K2LiAlH6 (Fm-3m)
functional: HSE06+BSE
ground-state direct-exciton binding energy: 0.621 eV
reflectance (589 nm): 12.20 %
refractive index n (λ = 589 nm): 2.074

C5H12O4 (I-4), at 4 GPa
functional: HSE06+BSE
ground-state direct-exciton binding energy: 1.188 eV
energy of the first bright exciton: 5.947 eV
refractive index at 589 nm including excitonic effects: 1.685

rhombohedral BeNaKGeCl$_6$ (R3, rhombohedral), +2% (0001) biaxial strain
functional: HSE06+BSE
ground-state direct-exciton binding energy: 1.745 eV
energy of the first bright exciton: 3.588 eV
refractive index at 589 nm including excitonic effects: 1.822

monoclinic Mo$_2$ZrO$_8$ (C2/m, monoclinic), under uniaxial strain of -0.8% in the [001] direction
functional: HSE06+BSE
ground-state direct-exciton binding energy: 0.882 eV
energy of the first bright exciton: 3.648 eV
refractive index at 589 nm including excitonic effects: 2.261